Calculated properties

| Crystal | System | Functional | Remark | Result |
|---|---|---|---|---|
| slab model of the orthorhombic Pca21 ZrO2 (011) surface (free-standing, 8 cation layers) | polar axis c, 1×2 cell, with 3 × (OH⁻ added on the positive face and H⁺ added on the negative face) per 76 Å² cell | r2SCAN+rVV10 | not checked against measurements; it may have no barrier to the lower form; only metastable | average net cation charge from Bader analysis in cation layer 7, counted from the face with positive bound charge 2.67 e; average net cation charge from Bader analysis in cation layer 8, counted from the face with positive bound charge 2.62 e |
| a free-standing (101) film of 12 cation layers cut from polar orthorhombic (Pca21) Hf0.5Zr0.5O2 | polar axis c, Hf and Zr in alternate planes, with 1 × (OH⁻ added on the positive face and H⁺ added on the negative face) per 37 Å² cell | r2SCAN+rVV10 | not checked against measurements | average net cation charge from Bader analysis in cation layer 7, counted from the face with positive bound charge 2.67 e; average net cation charge from Bader analysis in cation layer 8, counted from the face with positive bound charge 2.67 e; average net cation charge from Bader analysis in cation layer 9, counted from the face with positive bound charge 2.67 e; average net cation charge from Bader analysis in cation layer 10, counted from the face with positive bound charge 2.67 e; average net cation charge from Bader analysis in cation layer 11, counted from the face with positive bound charge 2.67 e; average net cation charge from Bader analysis in cation layer 12, counted from the face with positive bound charge 2.60 e |
| a free-standing (011) film of 8 cation layers cut from polar orthorhombic (Pca21) HfO2 | polar axis c, 1×2 cell, with 3 × (F⁻ added on the positive face and O replaced by F on the negative face) per 74 Å² cell | r2SCAN+rVV10 | not checked against measurements; it may have no barrier to the lower form; only metastable | average net cation charge from Bader analysis in cation layer 7, counted from the face with positive bound charge 2.66 e; average net cation charge from Bader analysis in cation layer 8, counted from the face with positive bound charge 2.63 e |
| a free-standing (0001) film of 7 cation layers cut from wurtzite (P63mc) GaN | bare | r2SCAN+rVV10 | not checked against measurements | average net cation charge from Bader analysis in cation layer 7, counted from the face with positive bound charge 1.65 e |